First-principles data

TASK run on Sn_Ga defect near the interface between amorphous Al2O3 and the amorphous InGa3Zn2O8 beneath it, d = 0.7 Å from interface 1 into a-InGa3Zn2O8, local coordination 4 × O (remark: one site in one model; shallow levels aren't counted; includes a wider rearrangement of the stack) finished: equilibrium trap charge state with EF at Ev of a-InGa3Zn2O8 = 1 e, stable charge state with the Fermi level at the conduction band minimum of a-InGa3Zn2O8 = -1 e